First-principles data

Crystal, Symmetry, Case, Method, Remark, Result
monoclinic HfO2, P21/c, "C on O's site next to Ca on Hf's site, charge -1, at a 3-fold site of O, C1 symmetry", PBEsol at r2SCAN's lattice, -, bond length C-O (at the defect) 1.453 Å
"O-covered Mo(110) (0.50 ML, threefold sites, 2×1)", -, "C atom (bonded to O and Ru) of intact adsorbed tricarbonyl(1,3-cyclohexadiene)ruthenium, surface coverage 0.89 nm⁻²", r2SCAN+rVV10, "at best metastable, as a reacted form is lower", bond length C-O 1.14 Å; bond length C-Ru 1.90 Å; height above the adsorbate-free surface's top heavy atom 2.5 Å
Cu(111) (clean surface), -, "C atom (in C5MoO5; bonded to O and Mo; one of 3 alike) of the adsorbed product of the step Mo(CO)6 → Mo(CO)5* + CO*, surface coverage 1.14 nm⁻²", r2SCAN+rVV10, the product may have lower forms, bond length C-O 1.15 Å; bond length C-Mo 2.05 Å; height above the adsorbate-free surface's top heavy atom 2.5 Å
bare NiAl(110), -, "C atom (bonded to O and Co, and to Ni of the surface) of intact adsorbed Co(CO)3(NO), coverage 1.08 per nm²", r2SCAN+rVV10, -, bond length C-O 1.17 Å; bond length C-Co 1.94 Å; bond length C-Ni (to the surface) 1.89 Å; height above the adsorbate-free surface's top heavy atom 1.9 Å